{"compound": "zinc-blende ZnSe", "experiment": "a = 5.67 Å (298 K), density 5.26 g/cm³ (300 K)", "method": "PBEsol", "cell length a [Å]": 5.638, "ρ [g/cm3]": 5.350, "average nearest-neighbor distance ⟨d_NN⟩ [Å]": 2.441, "average bond length from Zn to its 4 closest atoms [Å]": 2.441}
{"compound": "magnesium phosphide MgP2", "space_group": "No. 98", "method": "HSEsol", "m_e* [m₀]": 0.21}